ZrTi3O8 [Cmmm], +4.5% shear strain between [100] and [010] by SevenNet-l3i5 (machine-learned potential) → energy relative to the unstrained structure 2.851 meV per atom, shear stress component 1.804 GPa
GeS, sheet, +2% biaxial strain in its plane by DFT-PBE → energy relative to the unstrained structure 3.653 meV per atom, mean normal membrane stress (tension positive) 0.846 N/m